Simulation summary

| Formula | Method | Remark | Shortest distance to an Ni atom at the bottom of the step [Å] | Bader charge at the foot of the step [e] | Magnitude of the Hirshfeld spin moment at the step's foot [μB] |
|---|---|---|---|---|---|
| Nb monomer at a close-packed step on Ni(100) | RPBE | the adatom is metastable, as it's lower once it enters or rearranges the surface | 2.37 | 0.92 | 0.35 |